Calculated properties

compound & symmetry & theory & enthalpy of formation [eV per atom] \\
\hline
Al1 Ge1 Ta4 & I422, #97 & r2SCAN meta-GGA & -0.31 \\
Ag1 Cl6 Cs1 Pu1 & P-31c, #163 & r2SCAN+U & -1.81 \\
Ca1 F5 Sc1 & Immm, #71 & r2SCAN meta-GGA & -4.20 \\
CsRb2GdF6 & C2/m & r2SCAN meta-GGA & -3.49 \\
Ca1 Cu1 Mg30 O32 & P4/mmm, #123 & r2SCAN+U & -2.96 \\
Ir1 Sc6 Zn3 & P2$_1$/m, #11 & r2SCAN meta-GGA & -0.47 \\
Br1 H2 La1 S2 & P2$_1$/m, #11 & r2SCAN meta-GGA & -1.33 \\
Sb1 Si1 V6 & Pm-3, #200 & r2SCAN meta-GGA & -0.37 \\
Al1 Zr4 & I4/m, #87 & r2SCAN meta-GGA & -0.17 \\
Zr3Co2Si4 & C2/m & r2SCAN meta-GGA & -0.81 \\
Ba3 Pd7 Pt2 & R-3m, #166 & r2SCAN meta-GGA & -0.52 \\
Ge4 O7 Rb2 & P-3m1, #164 & r2SCAN meta-GGA & -1.78 \\
Fe4 Nb1 V1 & F-43m, #216 & r2SCAN meta-GGA & 0.02 \\
Co1 Ga3 La3 Si2 & P-62m, #189 & r2SCAN meta-GGA & -0.59 \\
Li2 Se4 Sm1 Tm1 & P2/m, #10 & r2SCAN meta-GGA & -1.95 \\
P12 Rh19 Y5 & P-62m, #189 & r2SCAN meta-GGA & -1.12 \\